Computed values

langasite-type Ba3Fe3Si2TaO14 | r2SCAN+rVV10 (remark: not the ground state) | highest spin magnetic moment among all atomic sites: 3.871 Bohr magnetons